Within r2SCAN+rVV10, HfO2:Ce (Pca2₁, Ce on 12.5% of cation sites) ((111) film, ε_xx = ε_yy = 0%, single SQS cell (Hf28Ce4O64), lowest unconstrained switching pathway found, 32 f.u. switched) is found to have a V‡ per cation site of 34.20 Å3 and a calculated energy gap (at the transition state) of 2.4 eV. antipolar orthorhombic (Pbca) ZrO2 with Al on 12.5% of the cation sites and compensating vacancies on 3.12% of the O sites, with the dopants clustered on neighbouring sites (stress-free, Zr28Al4O62 cell) was studied in r2SCAN+rVV10, where its cell volume per cation equals 32.64 Å3. Within r2SCAN+rVV10, polar orthorhombic (Pca21) Hf0.5Zr0.5O2 with N on 3.12% of the anion sites and compensating vacancies on 1.56% of the O sites ((001) film at 0% biaxial strain, one quasi-random Hf16Zr16O61N2 cell, uniform polarization reversal with the polar and spacer layers swapping roles) is found to have a V‡ per cation site of 33.66 Å3 and a calculated energy gap (at the transition state) of 3.5 eV. Within r2SCAN+rVV10, Zn-substituted polar orthorhombic Hf0.5Zr0.5O2 with Zn on 3.12% of cation sites and 1.56% of the O sites vacant to compensate it ((111) layer biaxially strained by +2%, one Zr16Hf15ZnO63 quasirandom cell, no configurational averaging) is found to have a cell volume per cation of 34.32 Å3, an average polar distortion amplitude per anion, measured from the fluorite positions of 0.248 Å and a σ_∥ (mean in-plane stress, tensile positive) of 6.7 GPa. zinc blende GaN co-doped with 12.5% Be and 12.5% Si on the cation sites (zero stress, one Ga36Be6Si6N48 special quasirandom structure (SQS)) was studied in r2SCAN+rVV10, where its cell volume per cation equals 21.08 Å3. Pca2₁ ZrO2 with 3.12% Y on cation sites and 1.56% Cl on anion sites (zero external stress, single Zr31YO63Cl SQS cell, lowest-lying free (unconstrained) switching path found, 32-f.u. cell) was studied in r2SCAN+rVV10, where its V‡ per cation site equals 34.41 Å3 and its calculated energy gap (at the transition state) equals 4.4 eV. (Al, Sc)-codoped Hf0.5Zr0.5O2 in the antipolar Pbca structure (3.12% and 3.12% cation substitution, respectively, with compensating vacancies at 1.56% of O sites) (zero stress, one Hf15Zr15AlScO63 special quasirandom structure (SQS)) was studied in r2SCAN+rVV10, where its cell volume per cation equals 33.09 Å3. rock salt-type AlN:In,Y (16.7% In, 16.7% Y, relative to all cations) (zero stress, one Al32In8Y8N48 special quasirandom structure (SQS)) was studied in r2SCAN+rVV10, where its cell volume per cation equals 20.57 Å3. Within r2SCAN+rVV10, layered hexagonal Al0.75Sc0.25N (layers constrained to be planar) co-doped with 4.17% Si on the cation sublattice and 4.17% C on the anion sublattice (zero stress, one Al34Sc12Si2C2N46 special quasirandom structure (SQS)) is found to have a cell volume per cation of 21.21 Å3 and a unit-cell c/a ratio of 1.260. charge-compensated Mg-doped tetragonal Hf0.25Zr0.75O2 (P42/nmc) with Mg on 6.25% of cation sites and vacancies on 3.12% of O sites (zero stress, one Zr23Hf7Mg2O62 special quasirandom structure (SQS)) was studied in r2SCAN+rVV10, where its cell volume per cation equals 33.21 Å3. polar o-Hf0.5Zr0.5O2 co-doped on the cation sublattice with Ge (3.12%) and Ce (3.12%) (fully relaxed, one Hf15Zr15GeCeO64 SQS, uniform shift-across (SA) switching path through Pbcm, O passing through the cation planes) was studied in r2SCAN+rVV10, where its V‡ per cation site equals 32.75 Å3 and its calculated energy gap (at the transition state) equals 2.4 eV. Zn/Zr co-substituted wurtzite AlN with cation-site fractions of 8.33% Zn and 8.33% Zr ((0001) film, ε_xx = ε_yy = 0%, single SQS cell (Al40Zn4Zr4N48), lowest unconstrained switching pathway found, 48 f.u. switched) was studied in r2SCAN+rVV10, where its V‡ per cation site equals 22.04 Å3, its c/a ratio at the transition state equals 1.606 and its calculated energy gap (at the transition state) equals 2.5 eV. wurtzite-type ZnS with cadmium substituted on 33.3% of the cation sites (zero external stress, single Zn32Cd16S48 SQS cell, lowest-lying free (unconstrained) switching path found, 48-f.u. cell) was studied in r2SCAN+rVV10, where its V‡ per cation site equals 43.25 Å3, its c/a ratio at the transition state equals 1.636 and its calculated energy gap (at the transition state) equals 2.3 eV. Within r2SCAN+rVV10, polar orthorhombic (Pca21) HfO2 with Y on 3.12% of the cation sites and H on 1.56% of the anion sites (stress-free, one quasi-random Hf31YO63H cell, uniform polarization reversal with oxygen crossing the cation planes, through Pbcm) is found to have a V‡ per cation site of 32.44 Å3 and a calculated energy gap (at the transition state) of 4.9 eV. Ba-substituted polar orthorhombic Hf0.5Zr0.5O2 with Ba on 3.12% of cation sites and 1.56% of the O sites vacant to compensate it ((001) layer under equibiaxial strain of 0%, one Zr16Hf15BaO63 special quasi-random cell, domain-wall-free polarization reversal through the tetragonal phase) was studied in r2SCAN+rVV10 (remark: the tetragonal structure is no minimum here, so the path may pass by others), where its V‡ per cation site equals 33.94 Å3 and its calculated energy gap (at the transition state) equals 4.3 eV. Lu-substituted polar orthorhombic HfO2 with Lu on 6.25% of cation sites and 1.56% of the O sites vacant to compensate it (ε_xx = ε_yy = +2% referred to the polar phase's (111) plane, this phase's own lowest-energy orientation, one SQS realization, Hf30Lu2O63) was studied in r2SCAN+rVV10, where its cell volume per cation equals 34.13 Å3 and its σ_∥ (mean in-plane stress, tensile positive) equals 6.7 GPa.